Calculated properties

* Co$_{3}$Ni$_{4}$Sn$_{4}$ intermetallic (space group P3m1, No. 156): SevenNet-0 (machine-learned potential) volume 14.7 Å³/atom
* gallium aluminum nitride (Ga$_{2}$AlN$_{3}$) (space group P3m1, No. 156), 3 GPa: PET-OMat-S (machine-learned potential) volume 11.2 Å³/atom